According to DFT-HSE06, Sr on Hf's site next to a vacancy of O in monoclinic HfO2 (space group P21/c) (on the O site with 3 Hf neighbours at a mean 2.08 Å, net spin 1 μB at charge +1 and 0 μB at charge 0) (remark: one charge is never the lowest (negative U); the host also self-traps holes; such energies were too low in their lab check) has an E_abs for hole photoemission to the valence band from q = +1 (vertical) of 1.89 eV.
According to DFT-r2SCAN, Cu on Y's site in cubic Y2O3 (space group Ia-3) (on the Y site with 6 O neighbours at a mean 2.28 Å, net spin 1 μB at charge +1 and 2 μB at charge 0, in a metastable form at charge 0) (remark: a lower electronic state was found; the host also self-traps holes; such energies were too low in their lab check) has an E_abs for hole photoemission to the valence band from q = +1 (vertical) of 1.72 eV.